First-principles data

When Ru2AlP in P4/mmm is calculated with rev-vdW-DF2, the electronic density of states near the Fermi level (within about 0.2 eV) is 0.174 states/eV per atom and the average band velocity magnitude at EF is 7.757 10⁵ m/s. We ran vdW-DF on Na3VO4 in P-43m and found that its isotropic shear modulus μ (Hill approximation) is 18.84 GPa, its polycrystalline Young's modulus (Hill) is 49.71 GPa, its single-crystal elastic constant C11 is 68.36 GPa, its single-crystal elastic constant C12 is 34.67 GPa and its single-crystal elastic constant C44 is 20.30 GPa. When CrAu5 in Cmmm (-2.25% biaxial strain in the (001) plane, other dimensions held) is calculated with r²SCAN, the ⟨dNN⟩ is 2.819 Å, the min. Cr–1NN distance is 2.822 Å and the maximum distance from Cr to its first-shell neighbors is 2.863 Å. We ran GGA-PBEsol on TiTaW6 in Amm2 and found that its ρ(300 K) is 5 μΩ·cm.